- amorphous In-Zn oxide (In:Zn = 1:5), O atom (bonded to 4 Zn; 3.11 Å from the defect) at interstitial H (charge -1; as a hydroxyl; nearest metals Zn at 2.4 Å, Zn at 2.5 Å, Zn at 2.7 Å, Zn at 2.8 Å and Zn at 2.8 Å): HSE06 on r2SCAN geometries (remark: such values missed their lab check; a learned potential made the glass; it may ionize in a larger cell; metals trap two of the electrons, and in HSE06 such forms are almost never as stable as charge +1) C_Q(¹⁷O) -2.58 MHz
- O vacancy with added NH near the interface of amorphous ZrO2 on amorphous Al2O3, depth in a-Al2O3 = 0.1 Å, relative to interface 1: r2SCAN (remark: one site in one model; a metastable level in HSE06; the same calculation in HSE06 missed its lab check) (+2/+1) charge transition level above the VBM of amorphous ZrO2 1.43 eV, (+1/0) charge transition level above the VBM of amorphous ZrO2 0.23 eV
- sixfold-coordinated site on the α-AlF3 (01-12) surface, reaction Al* + 3 F* + Hacac(g) → Al vacancy + AlF2(acac)(g) + HF(g) at a top Al atom (originally bonded to 6 F), periodic surface cell, 1.92 nm² in area: HSE06-D3(BJ)//r2SCAN+rVV10 (remark: r2SCAN+rVV10 missed its lab check on which materials etch) overall reaction energy per atom removed 4.11 eV
- the reaction Ni(CH2CHCH2)(Cp)* → Ni(cyclo[CCHCHCHCH])(CH2CHCH2)* + H* on Si-terminated NiSi2(111) precovered with 5.2 CH2CHCH2 per nm², 1.15 nm² cell: optB88-vdW//rev-vdW-DF2 (remark: the same calculation in rev-vdW-DF2 missed its lab check on clean surfaces' barriers; the surface itself rearranges; the layer rearranges into a lower form than its reference; the layer has a lower arrangement that the search missed; the saddle has no imaginary mode on a rigid slab; counts from the reactant's rearranged layer; the search may have missed a lower arrangement of the layer; a lower path may have been missed) forward barrier E_a,fwd, referenced to the adsorbed reactant 2.65 eV
- MgCl2(10-14), ligand transfer Cl* + Sn(acac)2 → acac* + SnCl(acac), which hands acac to a top Mg atom (originally bonded to 5 Cl), 1.56 nm² cell: RPBE//r2SCAN+rVV10 (remark: not checked against measurements) energy of the lowest-energy bound state located relative to the separated reactants -0.37 eV, reaction energy from the strongest-bound state located to the separated products -0.06 eV
- Pt_1 on clean InP(110), allowing chemical reaction with the surface: r2SCAN+rVV10 (remark: this method missed its lab check; an atom lies within the surface; it reacts with the surface, and a lower structure may well be missing) −E_ads, relative to the free atom (positive for stable adsorption) 5.65 eV
- Hf(C14H18)2 crystal, molecular solid, SG C2221, 8 f.u./primitive cell: rev-vdW-DF2 (remark: this method missed its lab check on differences between like compounds; this functional's sublimation energies depend on the pseudopotentials) E_sub (no ZPE or thermal corrections) 148.8 kJ mol⁻¹, heat of sublimation at 298 K (approximated as static energy − 2RT) 143.9 kJ mol⁻¹, cohesive energy of the crystal relative to unrelaxed molecules 157.5 kJ mol⁻¹, intramolecular energy change on going from the crystal conformation to the relaxed gas-phase conformation -8.7 kJ mol⁻¹
- polar Pca2₁ Hf0.5Zr0.5O2 containing Pr on 6.25% of cation sites together with compensating O-site vacancies on 1.56% of O sites, unstressed, one Hf15Zr15Pr2O63 special quasi-random structure, single-domain, long axis labelled 1, positive 3 along the polarization relative to the fluorite parent phase: HSE06 (remark: not checked against measurements) e33 -1.38 C m⁻², e31 -1.85 C m⁻², e32 -1.63 C m⁻², e15 -0.37 C m⁻², e24 0.54 C m⁻²